Simulation summary

* 4Hb-TaS2 in P63/mmc, Zn substituting for Ta (site 2 of 2), 1 in 12: optB88-vdW (remark: doubtful: it includes the strain energy of another functional's geometry) energy of substitution 3.42 eV
* Ta2Ru5Al3 in P-1, neutral Ru vacancy (site 2 of 3), 30-atom cell: r2SCAN meta-GGA mean density of states in a window of roughly ±0.4 eV centred on E_F 0.419 states/eV per atom
* Ge2Si2C (1 0 0) in Imm2, No. 44, 7.1 Å film: DFT-LDA (remark: doubtful: it includes the strain energy of another functional's geometry) surface energy 1.25 J m⁻²
* cesium potassium sodium telluride CsKNa2Te2 in C2/m, No. 12, Pb at the Na position, 1 in 8: DFT-LDA calculated largest spacing between adjacent energy levels near the Fermi level 1.050 eV, calculated gap between the highest occupied and lowest unoccupied levels 0.286 eV